{"compound": "amorphous SiBCN with 8 at.% H (Si28B24N54C8H10 model)", "system": "reaction Si-N + H2O → Si-OH + H-N of one molecule with one Si-N bond, at one 1.71 Å bond picked as typical, with the attacked Si bonded to 3 N and 1 C, and the leaving N to 1 H and 2 Si at angles of 114° and 128° to the bond, at the transition state", "method": "r2SCAN+rVV10", "remark": "the glass is a bond-switching model; the attacked bond doesn't fully break", "imag. freq. (rest of host fixed) [1/cm]": 628, "distance of the departing nitrogen atom from the attacked silicon atom [Å]": 1.83, "separation between the Si under attack and the incoming molecule's O [Å]": 2.07, "distance of the transferred hydrogen atom from the molecule's oxygen atom [Å]": 1.40, "separation between the departing nitrogen and the hydrogen being transferred [Å]": 1.15}